First-principles data

Compound & Symmetry & Case & Theory & Remark & Defect formation energy [eV] \\
\hline
K$_2$NaSbO$_4$ & I$\bar{4}$, tetragonal & neutral Sb vacancy defect, 32-atom host supercell, chemical potentials taken from the elemental phases & hybrid DFT (HSE06) & doubtful: it includes the strain energy of another functional's geometry & 12.29 \\
ordered Mg$_{0.5}$Hg$_{0.5}$S & R$\bar{3}$m, rhombohedral & neutral Mg vacancy defect, 28-atom host supercell, chemical potentials taken from the elemental phases & PET-OMAD-S (machine-learned potential) & - & 5.72 \\
MgIrAgIn & F$\bar{4}$3m, cubic & neutral antisite Ag on the Ir sublattice, 32-atom host supercell, chemical potentials taken from the elemental phases & hybrid DFT (HSE06) & doubtful: it includes the strain energy of another functional's geometry & 0.31 \\
MgLa2Zn & Fm-3m & neutral Zn-on-Mg antisite, 32-atom cell, from the pure elements & MS-B86bl & - & -0.56 \\
Zn7Al & P-6m2 & neutral Zn vacancy (site 2 of 3), 48-atom cell, Zn-rich & hybrid DFT (HSE06) & doubtful: it includes the strain energy of another functional's geometry & 0.38 \\
IrRh & Pmmn, orthorhombic & neutral antisite Ir on the Rh sublattice, Ir-rich environment, 32 atoms per supercell & MACE-MPA-0 (machine-learned potential) & - & -0.03 \\
In$_4$Al$_2$N$_3$P$_3$ & Cm, monoclinic & neutral N vacancy defect (2-fold site), 36-atom host supercell, chemical potentials taken from the elemental phases & PET-OMat-S (machine-learned potential) & - & 1.97 \\
In3Al4P6As & Cm & neutral In vacancy (site 2 of 3), 42-atom cell, from the pure elements & DFT (PBEsol) & doubtful & 4.08 \\
YAgSnTe$_3$ & P2$_1$/m, monoclinic & neutral antisite Y on the Ag sublattice, 24-atom host supercell, chemical potentials taken from the elemental phases & vdW-DF-cx & doubtful: it includes the strain energy of another functional's geometry & -1.31 \\
SnSiGe2 & Pm & neutral Sn-on-Ge antisite (next to 3 Ge and 1 Sn), 32-atom cell, from the pure elements & r2SCAN+rVV10 & - & 0.03 \\
ScCu$_6$O$_8$ & Fm$\bar{3}$m, cubic & neutral Sc self-interstitial, 30-atom host supercell, chemical potentials taken from the elemental phases & mBEEF & doubtful: it includes the strain energy of another functional's geometry & -3.31 \\
FeCo$_2$ & P4/mmm, tetragonal & neutral Co vacancy defect (next to 4 Co and 4 Fe), Co-rich environment, 24 atoms per supercell & BEEF-vdW & doubtful: it includes the strain energy of another functional's geometry & 1.29 \\
NbTi$_5$O$_{12}$ & C2/m, monoclinic & neutral O vacancy defect (site 1 of 5), 36-atom host supercell, chemical potentials taken from the elemental phases & MACE-MPA-0 (machine-learned potential) & - & 5.18 \\
Cs2SeS2 & Cmc21 & neutral Cs interstitial, 40-atom cell, from the pure elements & PBEsol+D3(BJ) & doubtful: it includes the strain energy of another functional's geometry & -0.17 \\
YbZn2As2 & P-3m1 & neutral Yb vacancy, 30-atom cell, from the pure elements & MS1 & doubtful: it includes the strain energy of another functional's geometry & 4.19 \\
In4Ga3As7 & P1 & neutral In vacancy (site 3 of 4), 28-atom cell, from the pure elements & DFT (PBEsol) & - & 3.00 \\
Y$_2$Sc$_4$InN$_7$ & C2/m, monoclinic & neutral Y vacancy defect, 42-atom host supercell, chemical potentials taken from the elemental phases & r2SCAN+rVV10 & - & 9.66 \\
MgIr$_3$ & I4/mmm, tetragonal & neutral Ir vacancy defect (site 1 of 2), Ir-rich environment, 32 atoms per supercell & r2SCAN+SOC & doubtful: it includes the strain energy of another functional's geometry & 2.13 \\
Pt5AgSi & P4/mmm & neutral Si vacancy, 28-atom cell, from the pure elements & TM & doubtful: it includes the strain energy of another functional's geometry & 4.16 \\
AgInSn & P2/m, monoclinic & neutral antisite In on the Sn sublattice, 24-atom host supercell, chemical potentials taken from the elemental phases & optB88-vdW & doubtful: it includes the strain energy of another functional's geometry & -0.13 \\
NiZn$_6$ & Cmcm, orthorhombic & neutral Zn vacancy defect (next to 2 Ni and 7 Zn), Ni-rich environment, 28 atoms per supercell & DFT-LDA & doubtful: it includes the strain energy of another functional's geometry & 1.28 \\
Ca5SbP2 & I4/mcm & neutral Sb-on-Ca antisite (3-fold site), 32-atom cell, from the pure elements & PET-OMat-S (machine-learned potential) & - & 1.78 \\
Sc$_4$AsSb$_2$Bi & P2/m, monoclinic & neutral antisite Bi on the As sublattice, 32-atom host supercell, chemical potentials taken from the elemental phases & hybrid DFT (HSE06) & doubtful: it includes the strain energy of another functional's geometry & 1.25 \\
ZrFeGa$_5$ & P4/mmm, tetragonal & neutral Fe vacancy defect, 28-atom host supercell, chemical potentials taken from the elemental phases & DFT (PBEsol) & - & 0.94 \\
SnGeSi2O8 & P2 & neutral Si vacancy (site 2 of 2), 24-atom cell, from the pure elements & hybrid DFT (HSE06) & - & 14.73 \\
ScFeAl & Amm2, orthorhombic & neutral antisite Sc on the Al sublattice (next to 2 Al, 4 Fe and 6 Sc), 36-atom host supercell, chemical potentials taken from the elemental phases & r2SCAN+rVV10 & doubtful: it includes the strain energy of another functional's geometry & 1.64 \\
ordered Ta$_{0.5}$Nb$_{0.5}$W$_3$ & P4/mmm, tetragonal & neutral Ta vacancy defect, 32-atom host supercell, chemical potentials taken from the elemental phases & DFT (PBEsol) & - & 4.62 \\
AuSn5Sb4 & I4/mmm & neutral Sn interstitial, 30-atom cell, from the pure elements & PET-MAD-S 1.6 (machine-learned potential) & - & 0.26 \\
SnGe$_4$Si$_7$ & P3m1, trigonal & neutral Si vacancy defect (site 2 of 7), 36-atom host supercell, chemical potentials taken from the elemental phases & hybrid DFT (HSE06) & doubtful: it includes the strain energy of another functional's geometry & 1.47 \\
AuGa$_2$Se$_4$ & P$\bar{4}$2m, tetragonal & neutral Ga vacancy defect, 28-atom host supercell, chemical potentials taken from the elemental phases & r2SCAN+SOC & doubtful: it includes the strain energy of another functional's geometry & 2.58 \\
TaW$_6$Al & P4/mmm, tetragonal & neutral Al vacancy defect, 32-atom host supercell, chemical potentials taken from the elemental phases & DFT (r2SCAN) & - & 3.34 \\
In2AlAs3 & P21 & neutral As vacancy (next to 1 Al and 3 In), 48-atom cell, from the pure elements & DFT (r2SCAN) & - & 3.22 \\